First-principles data

Calculations on the Pb6S5 (110) surface (space group C2/m) (d_slab = 17.6 Å) with HSE03 yield a density of states within about 0.2 eV of the Fermi energy of 0.249 states/eV per atom. With r²SCAN, we obtain for a (110) film of CoPt2Cu (about 8 Å thick, with Ir for the outermost Co) a density of states within about 0.2 eV of the Fermi energy of 0.804 states/eV per atom, a near-EF spin polarization of -33.98 % and a largest local spin magnetic moment μ_spin of 2.234 μ_B. Calculations on Co2NiCu3 (space group P3m1) with HSE06 yield a density of states within about 0.2 eV of the Fermi energy of 0.317 states/eV per atom, a near-EF spin polarization of -29.43 % and a largest local spin magnetic moment μ_spin of 2.104 μ_B. Calculations on the Ti4Co (100) surface (space group I4/m) (d_slab = 10.5 Å) with PBEsol yield a density of states within about 0.2 eV of the Fermi energy of 1.278 states/eV per atom. Calculations on the CaYSeS (11-20) surface (space group R3m) (d_slab = 9.9 Å) with HISS yield a density of states within about 0.2 eV of the Fermi energy of 0.473 states/eV per atom. Calculations on the Sc2NiAg (110) surface (space group P4/mmm) (d_slab = 4.5 Å) with r²SCAN yield a density of states within about 0.2 eV of the Fermi energy of 0.933 states/eV per atom. With HISS, we obtain for the Hf3Zr2CN4 (110) surface (space group I4mm) (d_slab = 9.1 Å) a density of states within about 0.2 eV of the Fermi energy of 0.224 states/eV per atom. Calculations on the WPt5 (100) surface (space group Cmmm) (d_slab = 3.9 Å) with r2SCAN+SOC yield a density of states within about 0.2 eV of the Fermi energy of 0.791 states/eV per atom. With r²SCAN, we obtain for the Ti5Co6Cu (001) surface (space group Immm) (d_slab = 6.0 Å) a density of states within about 0.2 eV of the Fermi energy of 1.002 states/eV per atom. Calculations on ordered ScTe0.5Se0.5 (space group P-6m2) with WC yield a density of states within about 0.2 eV of the Fermi energy of 0.708 states/eV per atom and a ⟨vF⟩ of 2.889 10⁵ m/s. With r2SCAN+SOC, we obtain for the (0001) surface of Mg3Zr2 (space group R-3m) (12.9 Å film) a density of states within about 0.2 eV of the Fermi energy of 1.472 states/eV per atom. Calculations on a (10-10) slab of TaMoFe4 (approximately 8 Å thick) with v2-sregTM yield a density of states within about 0.2 eV of the Fermi energy of 1.174 states/eV per atom, a near-EF spin polarization of -13.45 % and a largest local spin magnetic moment μ_spin of 2.416 μ_B. With LDA (VWN), we obtain for Sc4HfAl2 (space group R-3m) a density of states within about 0.2 eV of the Fermi energy of 1.187 states/eV per atom. Calculations on the AuSn4Sb (110) surface (space group C2/c) (d_slab = 11.4 Å) with PBEsol yield a density of states within about 0.2 eV of the Fermi energy of 0.461 states/eV per atom. With HSE12s, we obtain for the Y5RuIr4 (110) surface (space group P4/mmm) (d_slab = 9.6 Å) (remark: doubtful) a density of states within about 0.2 eV of the Fermi energy of 0.461 states/eV per atom. With r²SCAN, we obtain for a sheet of Sn3Se4 (space group R-3m) (2 layers) (remark: doubtful) a density of states within about 0.2 eV of the Fermi energy of 0.414 states/eV per atom.